When Na$_{3}$V$_{6}$N$_{11}$ (space group P4bm) (-1% [100] uniaxial strain) is calculated with r2SCAN+D3(BJ), the electron effective mass is 1.67 m0.